Calculations on the (100) surface of RhCo [C2/m] (16.6 Å film) with GGA-PBEsol yield an average DOS within approximately ±0.2 eV of the Fermi level of 1.382 states/eV per atom, a spin polarization near the Fermi level of -2.63 % and a maximum atom-resolved spin moment of 1.884 Bohr magnetons.
With DFT-LDA, we obtain for an ultrathin sheet of CrCo3O8 [R-3m] (2L) an average DOS within approximately ±0.2 eV of the Fermi level of 0.847 states/eV per atom and a maximum atom-resolved spin moment of 1.186 Bohr magnetons.
Calculations on a (010) slab of W2MoGeSi5 [Cm] (9.1 Å slab) with GGA-PBEsol yield an average DOS within approximately ±0.2 eV of the Fermi level of 0.532 states/eV per atom.
Calculations on an ultrathin sheet of 2H-NbS2 (4L) with rev-vdW-DF2 yield an average DOS within approximately ±0.2 eV of the Fermi level of 0.864 states/eV per atom.